Compound, Space group, Case, Functional, Remark, E_form (EF at midgap) [eV], Most stable charge state with the Fermi level at midgap [e]
AlIn3As4, P-43m, "Cr interstitial (Cr_i), an ordered alloy, with the pure elements as reservoirs", rev-vdW-DF2 with HSE06 band edges, a lower state may be missing; not checked against measurements, 1.68, 1